DFT results

With RPBE on r2SCAN geometries, we obtain for Ti on Al's site in Al3Sc (space group Pm-3m) (rich limits set by the pure elements or spontaneous vacancies, ignoring other compounds) (remark: not checked against measurements) an E_sol(Ti), Al-rich, μ_Ti = E_bulk(Ti) of 0.59 eV and an E_sol(Ti), Sc-rich, μ_Ti = E_bulk(Ti) of 0.01 eV. With HSE06, we obtain for interstitial W in bixbyite Y2O3 (remark: a lower state may be missing; spin-orbit coupling matters here, and is left out; less sure for a partly filled d or f shell; the host's gap may be too narrow; this method missed its lab check) a (4+/3+) transition level above the valence band of 2.02 eV, a (4+/3+) transition level below the conduction band of 3.64 eV, a (1+/0) donor level above the valence band of 4.33 eV and a (1+/0) donor level below the conduction band of 1.33 eV. With harmonic transition-state theory on r2SCAN+rVV10//rev-vdW-DF2, we obtain for SiHF3(a) → SiHF2(a) + F(a) on the Si-terminated (10-12) face of TaSi2 (remark: the same calculation in rev-vdW-DF2 missed its lab check on barriers; a lower path, on which other bonds change too, may exist) a log10(k1/s⁻¹), forward step, T = 200 °C of 2.9, a log10(k1/s⁻¹), forward step, T = 300 °C of 4.4, a log10(k1/s⁻¹), forward step, T = 400 °C of 5.5, a lg(k_rev/s⁻¹) at 300 °C, site-normalised, unit coverages of 4.2 and a log10 of the reaction probability per gas-surface collision at 300 °C of -8.6. Calculations on a Ga atom (neighbours O at 1.79, 1.87 and 1.87 Å; H at 1.60 Å; nearest metal In at 3.04 Å; 1.6 Å from the defect) at an O vacancy holding one H (charge +1; as H on metal; the missing O was bonded to 2 In and 1 Ga; nearest metals Ga at 1.7 Å, In at 2.1 Å, In at 3.3 Å, In at 3.5 Å and Ga at 3.6 Å) in amorphous InGaZnO_x (In/Ga/Zn molar ratio 2/3/1) with LAK ΔSCF on r2SCAN geometries (remark: not checked against measurements; a learned potential made the glass; without the cell's charged background, about 0.2 eV higher per unit of positive charge) yield a gallium 2p core-level binding energy minus its mean value in the film without defects of 0.16 eV. Calculations on vacant O site near the boundary between non-crystalline HfO2 and non-crystalline InGa3Zn2O8 (1.0 Å into the amorphous HfO2 from interface 1, total charge 0, reaction: the O vacancy + H2 → 2 H on its cations) with r2SCAN+rVV10 + transition-state theory with a kT/h prefactor (remark: one path at one site in one model; the H2 is bound to the site; not checked against measurements) yield a zero-point-corrected log10 of the reverse reaction rate in s⁻¹ at 125 °C of -6.4 and a zero-point-corrected log10 of the reverse reaction rate in s⁻¹ at 400 °C of 1.7. Calculations on the gas-phase dissociation InH3(py) → InH3 + pyridine (py: pyridine) with B2GP-PLYP-D3(BJ)//ωB97X-D3(BJ) (remark: not checked against measurements) yield a bond dissociation energy at 0 K of 0.88 eV. Calculations on an O atom (bonded to 2 In and 2 Zn; 3.79 Å from the defect) at interstitial H (charge -1; as a hydroxyl; nearest metals Zn at 2.3 Å, In at 2.6 Å, Zn at 2.9 Å, In at 2.9 Å and Ga at 2.9 Å) in InGaZnO4 in a low-density amorphous state at 5.53 g/cm³ with r2SCAN (remark: such values missed their lab check; a learned potential made the glass; metals trap two of the electrons, and in HSE06 such forms are almost never as stable as charge +1) yield a C_Q (e²qQ/h) of ¹⁷O of 1.89 MHz and a quadrupole asymmetry parameter η of 0.25. With r2SCAN, we obtain for tetragonal (P42/nmc) ZrO2 with La on 6.25% of the cation sites and compensating vacancies on 1.56% of the O sites (clamped to the polar phase's (111) plane at +3% biaxial strain, in its own lowest orientation, one quasi-random Zr30La2O63 cell) (remark: the same calculation in r2SCAN+rVV10 missed its lab check; the tetragonal cell is distorted, and is tetragonal only on average; linear only in small fields) an orientationally averaged static dielectric constant, clamped cell of 46.1, a strain-clamped static relative permittivity normal to the film, c axis at about 55° to the normal of 25.6, a minimum principal value of the static relative permittivity tensor at fixed strain of 20.9, an ε2^S (static, ε1^S ≤ ε2^S ≤ ε3^S, principal values) of 28.7 and a highest principal component of the static clamped-strain permittivity of 88.7. Calculations on the reaction Mo((CH3)3CN)2(N(CH3)2)2(g) + 7/2 CH3OH(g) → Mo(s) + 4 HN(CH3)2(g) + 7/2 CO(g) + 4 CH4(g) with RPBE//rev-vdW-DF2 (remark: this method missed its lab check, putting depositions too far uphill) yield a ΔEel for the reaction of 0.79 eV, a Gibbs reaction energy at 200 °C, all gases at 1 bar each of -4.56 eV, a Gibbs reaction energy at 300 °C, all gases at 1 bar each of -5.57 eV and a Gibbs reaction energy at 400 °C, all gases at 1 bar each of -6.55 eV. Calculations on a Si vacancy defect in Ni2 Si1 (space group #62) with r2SCAN + dilute-defect thermodynamics (remark: not checked against measurements) yield an effective E_f of the defect in stoichiometric material at low T of 1.02 eV. Calculations on a 5-layer stack of WSe2 in AbA CaC AbA BaB AcA stacking (site letters run upward through the stack, cations lowercase and anions uppercase) with r2SCAN+rVV10 (remark: not checked against measurements) yield a mean on-site electrostatic potential of layer 5 with respect to that of layer 4 (layers labeled from the bottom) of -53.8 mV and a sheet density of electrons donated by layer 4 to layer 5 above of 1.49 ×10¹² cm⁻². With r2SCAN+rVV10, we obtain for wurtzite ZnO with 16.7% Li and 16.7% Al on the cation sublattice (fully relaxed Zn32Li8Al8O48 supercell, one special quasi-random structure) (remark: not checked against measurements) an ε⊥(0) relative to c at fixed strain of 8.42 and an εzz (static, z ∥ c) at constant strain of 9.16.